Computed values

- Zr3Ti2Al3 in P63/mcm: r2SCAN meta-GGA highest magnetic moment on any atom 0.59 Bohr magnetons, magnetisation μ0M 0.00 T, absolute DOS spin polarization at EF 0.00 %, energy by which FM order is favored over the best competing order -5 meV per magnetic atom